Computed values

Compound & System & Method & Remark & Shortest Al-Ni bond distance [angstrom] & Longest Al–Ni bond length [angstrom] & min. Al-Al bond distance [angstrom] & Maximum Al–Al bond length [angstrom] & r(Al_surf–Cl_ads) [angstrom] \\
\hline
clean NiAl(110) & surface Al atom (bonded to 6 Ni and 2 Al, and to Cl of the adsorbate; 0.2 Å above the adsorbate-free surface's top heavy atom; one of 4 alike) beside intact adsorbed MoCl5, adsorbed at an areal density of 1.08/nm² & r²SCAN+rVV10 & may be in another magnetic state & 2.50 & 2.66 & 2.86 & 2.91 & 2.30 \\